DFT results

TASK gives an O vacancy with 2 neighboring O replaced by 2 N, near the a-La2O3/a-SiO2 interface (at a depth of 0.5 Å in amorphous La2O3 from interface 1) (remark: one site in one model; a metastable level in HSE06; the same calculation in HSE06 missed its lab check) a (+1/0) charge transition level above the VBM of amorphous La2O3 of 0.42 eV.
TASK predicts that an O vacancy with added H near the interface of amorphous La2O3 on amorphous HfO2 (0.5 Å into the amorphous HfO2 from interface 1) (remark: one site in one model; a metastable level in HSE06; the passivant doesn't stay bonded at the defect; includes a wider rearrangement of the stack; the same calculation in HSE06 missed its lab check) has a (+3/+2) charge transition level above the VBM of amorphous La2O3 of 3.26 eV.